Computed values

[LDA (VWN)] GeZn2PSb (P4mm): DOS near EF (about ±0.2 eV) = 0.336 states/eV per atom
[PBEsol] Ta3WMo2 (Amm2, No. 38): DOS near EF (about ±0.2 eV) = 0.659 states/eV per atom